Calculated properties

compound; space group; system; method; remark; harmonic average of the effective mass of holes over crystal directions [m_0]
Sr₂TiSnO₆; I4/m; +2.4% (001) biaxial strain; PBE; doubtful; 1.641
Pb3Cl5Br; Cmc21; at 4.5 GPa; r2SCAN; doubtful; 3.836